Simulation summary

compound	space group	case	theory	remark	result
TaWSe2Te2	P-6m2	+0.75% biaxial strain in the (0001) plane	PBE+D3(BJ)	-	density of states within about 0.2 eV of the Fermi level 0.825 states/eV per atom; energy relative to the unstrained cell 0.642 meV/atom; mean in-plane stress, positive in tension 0.536 GPa
SbGaN<sub>2</sub>	No. 156	-	DFT (PBEsol)	-	density 5.767 g/cm³; mean distance to the nearest neighbour 2.019 Å; lattice constant a 3.232 Å; lattice constant c 6.988 Å; mean distance from the Sb site to its 4 nearest neighbours 2.424 Å
GaB<sub>3</sub>N<sub>2</sub>As<sub>2</sub>	No. 25	-	LAK	-	calculated smallest direct gap 1.321 eV
fluorite-type CoSi2	Fm-3m	+0.8% biaxial strain in the (110) plane	PET-MAD-S 1.6 (machine-learned potential)	without LO-TO splitting	top optical phonon 309 cm-1
Mg<sub>2</sub>CdCaSe<sub>4</sub>	No. 8	+3% isotropic strain within the (001) plane	HSE06@PBE	-	calculated band gap 2.57 eV
BaCaZr<sub>2</sub>O<sub>6</sub>	No. 225	-	MACE-MPA-0+D3(BJ) (machine-learned potential)	-	lowest optical phonon at the zone centre (negative if imaginary) -193.5 cm⁻¹
Al2NP	P-4m2	-	revPBE	-	elastic constant C33 152.0 GPa; elastic constant C44 84.83 GPa
AgBiI<sub>4</sub>	No. 74	-	DFT (PBE)	-	mean electron mass 0.41 m_e